Computed values

ScF3(100) (6-fold coordinated site), reaction Sc(NMe2)2* + F* + Ga(NMe2)3(g) → Sc(NMe2)3* + GaF(NMe2)2(g) at a top Sc atom (originally bonded to 6 F), cell area 1.62 nm² / HSE06-D3(BJ)//r²SCAN+rVV10 (remark: not checked against measurements; a state may be metastable) / ΔE of ligand uptake 1.49 eV
Al4Sb3As in P-43m, interstitial Si, an ordered alloy, in the growth that favours it most, with chemical potentials relative to the elements of 0 eV for Si / r²SCAN+rVV10 with HSE06 band edges (remark: a lower state may be missing; not checked against measurements) / ΔEf(q = +2) with the Fermi energy at the VBM 1.12 eV / ΔEf(q = +1) with the Fermi energy at the VBM 2.33 eV / ΔEf(q = 0) with the Fermi energy at the VBM 3.16 eV / ΔEf(q = -1) with the Fermi energy at the VBM 4.62 eV / ΔEf(q = -2) with the Fermi energy at the VBM 6.03 eV / formation energy (EF = Eg/2) 2.55 eV
β-Si3N4(0001) (NH2: 6.0 nm⁻², NH: 6.0 nm⁻²), band of the bend of NH bonded to two Si (the lower in wavenumber of 2 such; 3 modes per cell) at the reacting site before the step N-H* + HfI4 → N-HfI3* + HI, simulation cell of 1.5 nm² / r²SCAN+rVV10 (remark: such values missed their lab check in r2SCAN+rVV10) / intensity-weighted average harmonic wavenumber 779 cm⁻¹
hexagonal tungsten carbide in P-6m2, WC-type, [2-1-10] tension under a constant hydrostatic pressure of 8 GPa, other stress components relaxed, stress and strain relative to the hydrostatic state / DFT (r2SCAN) (remark: not checked against measurements) / ideal tensile strength σ_ideal at the first Cauchy stress maximum 72.0 GPa / engineering tensile strain at peak stress 22.5 %
cubic silver in Fm-3m, P substituting for Ag at the (111) coherent twin boundary / r²SCAN (VASP) / defect relaxation volume away from the fault, in the bulk-like region -6.3 Å³
amorphous indium gallium zinc oxide with an atomic ratio of In:Ga:Zn = 2:3:1, O atom (bonded to 1 In, 1 Ga and 2 Zn; 2.98 Å from the defect) at an O vacancy holding two H (charge 0; as two H on metals; the missing O was bonded to 1 In, 2 Ga and 1 Zn; nearest metals Ga at 2.0 Å, Ga at 2.2 Å, In at 2.3 Å, Zn at 2.8 Å and Ga at 3.4 Å) / DFT (r2SCAN) (remark: not checked against measurements; a learned potential made the glass; with the core hole its sign may differ) / initial-state O 1s core-level binding energy shift relative to the O average in the defect-free film 0.04 eV / initial-state ΔBE(O 1s) vs. the same atom without the defect 0.17 eV
tetragonal lead titanate, Ca replacing Pb (CaPb), dopant-favourable growth limit, (Δμ_Ca, Δμ_Pb) = (-4.49, 0) eV with respect to the elements / r²SCAN with HSE06 band edges (remark: not checked against measurements) / ΔEf(q = 0) with the Fermi energy at the VBM 0.20 eV / formation energy (EF = Eg/2) 0.20 eV
polar orthorhombic HfO2 (space group Pca2_1) with 12.5% of the cations replaced by Al and 6.25% by W, zero stress, single Hf26Al4W2O64 SQS, homogeneous polarization switching via the tetragonal phase / r²SCAN+rVV10 (remark: the tetragonal structure is distorted) / mean anion–cation relative displacement 0.431 Å / mean effective charge of an anion over its switching displacement -1.90 e
HfZrO4 in Pc, Rh on Hf's site, net spin 1 μB at charge 0 and 0 μB at charge -1 / hybrid DFT (HSE06) (remark: the host also self-traps holes; from an extrapolated curve; such barriers missed their lab check, and real ones can be far lower) / classical hole capture barrier at charge -1 from the configuration coordinate diagram 0.35 eV
the second intermediate in the aqueous cleavage of the Ti-O bond of Ti(OH)3-OSi(OH)3 (a cluster model of a silicate of Ti) by HF, 3 further explicit waters, etchant at 1 mol/L, a path on which the metal first binds the new group; at this point: with the bond whole and a new group other than water on the metal / ωB97M-V/SMD//B3LYP-D4 / Ti-O Wiberg bond order (bond to the leaving group) 0.11
cubic nickel monoaluminide in Pm-3m, cleavage fracture on a (110) plane decorated with Al_Ni substitutional defects, 2.16 Al per nm² or 1 per 4 primitive cells of the plane, neutral cell, cut between atomic planes 2.02 Å apart, with Ni and Al outermost on both sides, with Al on the relaxed surface after cleaving / DFT (r2SCAN) / Bader charge on Al 0.44 e / nearest Al–Ni separation 2.612 Å / z(Al) − z(topmost host atom) 0.25 Å
baddeleyite (zirconia), Ge–Si complex (GeZr–SiZr), charge -1, spin 1/2, about C1 symmetry, nucleus: Si with 4 O at 1.65 to 1.71 Å, part of the defect, 3.95 Å from the atom with the most spin / r²SCAN on HSE06 geometries (remark: this charge is never the stable one) / N↑ − N↓ in the atom's Voronoi cell 0.002 electrons
gas-phase dissociative ionization e⁻ + MnCp(CO)2(OH2) → MnCp(CO)2 + H2O⁺ + 2 e⁻ / PBE0-D3(BJ)//ωB97X-D3(BJ) (remark: not checked against measurements; the double hybrid and the other functionals disagree; a ground state's spin is unsure) / thermochemical threshold at 0 K 12.82 eV
stibnite antimony trisulfide in Pnma, interstitial Ar (Ar(i)) / r²SCAN+rVV10 with HSE06 band edges (remark: the carriers may be the host's own; a lower state may be missing; a charge may not be stable; a further charge may be stable) / lower end of the stable charge-state range -2 e
a-ZrO2 on a-Al2O3, O atom (bonded to 3 Al at 1.73 to 1.82 Å; 4.3 Å from the defect's centre; 3.0 Å into the amorphous Al2O3 from the interface) at an O vacancy (charge +1; spin moment 1 μB; 0.5 Å into the amorphous Al2O3 from the interface) in a stack / PBEsol ΔSCF on HSE06 geometries (remark: atoms' shifts narrowly missed their lab check; one small model of the interface; the mean of any spin-split line; includes this model's interface dipole) / O 1s core-level shift with respect to the mean binding energy in the interior of a-ZrO2 without the defect 0.57 eV
Ge(110) with top-site H termination (one H per top Ge atom) and 2.2 Br per nm² substituted for H, reaction H(surface) + 1/2 Br2(g) → Br(surface) + 1/2 H2(g), cell area 1.36 nm² / rev-vdW-DF2//r²SCAN+rVV10 (remark: r2SCAN+rVV10 missed its lab check on metals) / ΔEr averaged over coverage from 0 to this value -1.36 eV